Computed values

formula; space group; case; functional; mean atomic volume [Å³ per atom]
trigonal In2Ga2As3Sb; P3m1; at a pressure of 1 GPa; SevenNet-0 (machine-learned potential); 27.7
monoclinic Sc4InGaN6; P2/m; -; DFT (r2SCAN); 11.3
orthorhombic W4Si3Ge5; Imm2; -; r²SCAN+SOC; 14.4
trigonal ScZrSnC; P-3m1; -; HSEsol; 17.6
trigonal AlGeO3; P-31m; -; PET-MAD-S 1.6 (machine-learned potential); 11.7
half-Heusler ZrRhBi; -; +2% (001) biaxial strain; DFT (r2SCAN); 22.4
Ca4La3YZn4; Cm; -; SevenNet-0 (machine-learned potential); 29.9
tetragonal Ti4PdAg3; P4/mmm; -; vdW-DF3-opt1; 16.1